According to r²SCAN, Ag1 Cd3 Ni2 Pt1 Sn3 in Pm has a formation energy of -0.1 eV/atom.
According to PBEsol, ordered Mg₀.₂₅Cd₀.₂₅Zn₀.₅S in R3m has an elastic Debye temperature of 297.3 K.
At the PBE+D3(BJ) level, TaSnS4 in P2/m shows a formation energy of -0.8 eV/atom.
At the LAK level, N-site Si in cubic InN (1 in 16) (remark: doubtful: it includes the strain energy of another functional's geometry) shows a substitution energy of 3.6 eV.
According to r²SCAN, ordered Si₀.₅Ge₀.₂₅Sn₀.₂₅ in R3m has a calculated gap between filled and empty levels of 0.169 eV.
At the HSEsol level, the (1 1 0) facet of ordered Sc₀.₅Al₀.₅N in P4/mmm (4.3 Å film) shows an electron affinity of 2.1 eV.
According to PBE, Ti2MnOs in Fm-3m has a volume of 14 Å³/atom.
According to LDA, the (1 0 0) facet of ordered Mg₀.₂Cd₀.₆Hg₀.₂Te in Imm2 (7.0 Å film) has an ionization energy of 5.3 eV.
At the HSE06 level, a sheet of Ge3H (with Cl for the outermost H) shows a calculated smallest direct gap of 1.004 eV.
At the PBEsol level, Ga2 In1 O6 Sc1 in P-3m1 shows a volume of 11 Å³/atom.
At the PET-OMAD-S (machine-learned potential) level, ScGe2NbTe8 in Cm shows a volume of 28 Å³/atom.
At the PBEsol+U level, ordered Cd₀.₅Zn₀.₅O in Cmmm shows a volume of 15 Å³/atom.